Computed values

Crystal, System, Functional, Remark, Minimum Ni–Al bond length [Å], Maximum Ni–Al bond length [Å], Ni–Ni bond length [Å], Interatomic distance of the Ni-As bond (substrate to adsorbate) [Å]
bare NiAl(110) surface, "surface Ni atom (bonded to 6 Al and 4 Ni, and to As of the adsorbate; level with the adsorbate-free surface's top heavy atom) beside intact adsorbed AsH3, areal coverage of 1.08 per square nanometer", r2SCAN+rVV10, "at best metastable, as a reacted form is lower", 2.51, 2.52, 2.91, 2.30